Mg₂ZrFeRh₄ in P4/mmm; DFT (PBEsol); volume per atom 15 Å³ per atom